First-principles data

* lanthanum yttrium magnesium oxide (LaYMgO4) (space group P4/nmm): r²SCAN density ρ 5.71 g/cc, energy above the convex hull of competing phases 102 meV atom⁻¹, atomization energy per atom 6.46 eV per atom
* Na2W2O7 (space group Cm): r2SCAN+U density ρ 5.82 g/cc, energy above the convex hull of competing phases 37 meV atom⁻¹
* OsTa2S2 (space group I4/mmm): r2SCAN+rVV10 density ρ 12.35 g/cc, energy above the convex hull of competing phases 334 meV atom⁻¹, atomization energy per atom 6.88 eV per atom, total DOS at the Fermi energy 0.77 per eV per atom
* R-Nb2O5 (space group C2/m): r2SCAN+rVV10 density ρ 4.53 g/cc, energy above the convex hull of competing phases 29 meV atom⁻¹, atomization energy per atom 6.87 eV per atom; vs expt.: Nb2O5 (phase not stated): density = 4.55 g/cm³, cohesive energy = 6.79 eV per atom
* ordered Ba0.2Sr0.8S (space group P4/mmm): r2SCANh density ρ 3.74 g/cc, energy above the convex hull of competing phases 23 meV atom⁻¹
* BiTeI (space group C2/m): r2SCAN+rVV10 density ρ 6.87 g/cc, energy above the convex hull of competing phases 32 meV atom⁻¹, atomization energy per atom 2.55 eV per atom; vs expt.: BiTeI (P3m1): density = 6.91 g/cm³ (experimental density)
* LuAsS (space group Pnma): PBE density ρ 7.84 g/cc, energy above the convex hull of competing phases -18 meV atom⁻¹, atomization energy per atom 4.87 eV per atom, total DOS at the Fermi energy 0.01 per eV per atom
* NaAu4In4 intermetallic (space group I4/m): r²SCAN density ρ 9.08 g/cc, energy above the convex hull of competing phases 92 meV atom⁻¹, atomization energy per atom 2.95 eV per atom, total DOS at the Fermi energy 0.22 per eV per atom
* Ni6ZnSn intermetallic (space group Fm-3m): r²SCAN density ρ 9.39 g/cc, energy above the convex hull of competing phases 34 meV atom⁻¹, total DOS at the Fermi energy 0.58 per eV per atom
* Cs3KV2O6F2 (space group P-3m1): r2SCAN+rVV10 density ρ 3.96 g/cc, atomization energy per atom 4.98 eV per atom
* thorium vanadium oxide (ThV2O6) (space group C2/m): r²SCAN density ρ 6.50 g/cc, atomization energy per atom 6.69 eV per atom
* potassium chromium vanadium fluoride (KCrVF6) (space group F-43m): PBE density ρ 3.31 g/cc, energy above the convex hull of competing phases 59 meV atom⁻¹, atomization energy per atom 4.59 eV per atom
* nickel fluoride (NiF3) (space group P312): r²SCAN density ρ 3.76 g/cc, energy above the convex hull of competing phases 64 meV atom⁻¹, atomization energy per atom 3.71 eV per atom
* Li3Bi intermetallic (space group R-3m): r²SCAN density ρ 4.91 g/cc, energy above the convex hull of competing phases 68 meV atom⁻¹, atomization energy per atom 2.32 eV per atom; vs expt.: Li3Bi (Fm-3m): density = 5.03 g/cm³ (X-ray density)
* rubidium potassium silver fluoride (RbKAgF6) (space group Cm): r²SCAN density ρ 4.06 g/cc, energy above the convex hull of competing phases 3 meV atom⁻¹, atomization energy per atom 3.10 eV per atom
* copper tantalum niobium oxide (Cu2TaNbO6) (space group R-3): r²SCAN density ρ 7.49 g/cc, energy above the convex hull of competing phases 80 meV atom⁻¹, atomization energy per atom 6.09 eV per atom
* potassium silver antimonide (K3Ag3Sb2) (space group R-3m): r2SCAN+rVV10 density ρ 4.72 g/cc, energy above the convex hull of competing phases -15 meV atom⁻¹, atomization energy per atom 2.63 eV per atom
* lutetium manganese oxide (Lu2MnO4) (space group Fd-3m): r²SCAN density ρ 8.03 g/cc, energy above the convex hull of competing phases 92 meV atom⁻¹, atomization energy per atom 6.53 eV per atom
* Bi2MnO3F3 (space group Pc): r2SCAN+rVV10 density ρ 8.01 g/cc
* BaGaSiH (space group P3m1): PBE density ρ 4.68 g/cc, energy above the convex hull of competing phases -7 meV atom⁻¹, atomization energy per atom 3.27 eV per atom
* rubidium indium tin bromide (RbInSn2Br6) (space group Pmc21): r2SCAN+rVV10 density ρ 4.40 g/cc, energy above the convex hull of competing phases 40 meV atom⁻¹, atomization energy per atom 2.97 eV per atom
* MnFeCo intermetallic (space group Pnma): r²SCAN density ρ 7.66 g/cc, atomization energy per atom 4.24 eV per atom, total DOS at the Fermi energy 0.55 per eV per atom
* cesium manganese oxide (CsMnO2) (space group I-42d): r2SCAN+U density ρ 4.83 g/cc, total DOS at the Fermi energy 0.32 per eV per atom
* NaCoSeCl (space group P4/nmm): r2SCAN+rVV10 density ρ 3.91 g/cc, energy above the convex hull of competing phases 110 meV atom⁻¹, atomization energy per atom 3.65 eV per atom, total DOS at the Fermi energy 0.40 per eV per atom
* T-YNbO4: r2SCAN+rVV10 density ρ 5.56 g/cc, energy above the convex hull of competing phases -114 meV atom⁻¹, atomization energy per atom 7.27 eV per atom; vs expt.: density = 5.7 g/cm³ (fergusonite, tetragonal, natural mineral)
* CsSrCrUO6 (space group F-43m): r²SCAN density ρ 7.16 g/cc, energy above the convex hull of competing phases 148 meV atom⁻¹, atomization energy per atom 5.67 eV per atom
* BaBiO2I (space group Cmcm): PBE density ρ 6.38 g/cc, energy above the convex hull of competing phases -98 meV atom⁻¹, atomization energy per atom 4.23 eV per atom
* NaY(CO3)2 (space group P-4m2): r²SCAN density ρ 2.16 g/cc, energy above the convex hull of competing phases 25 meV atom⁻¹, atomization energy per atom 6.00 eV per atom
* cesium iron selenide (CsFeSe2) (space group Immm): PBE density ρ 4.31 g/cc, energy above the convex hull of competing phases -48 meV atom⁻¹, atomization energy per atom 3.51 eV per atom
* Sc3RuC4 (space group Immm): PBE density ρ 5.09 g/cc, energy above the convex hull of competing phases -96 meV atom⁻¹, atomization energy per atom 6.80 eV per atom, total DOS at the Fermi energy 0.37 per eV per atom
* europium gold silicide (EuAu6Si3) (space group Cmmm): r²SCAN density ρ 12.08 g/cc, energy above the convex hull of competing phases 22 meV atom⁻¹, atomization energy per atom 3.97 eV per atom, total DOS at the Fermi energy 0.42 per eV per atom
* SrHgPb intermetallic (space group P3m1): r²SCAN density ρ 8.73 g/cc, energy above the convex hull of competing phases 39 meV atom⁻¹, atomization energy per atom 2.24 eV per atom, total DOS at the Fermi energy 0.43 per eV per atom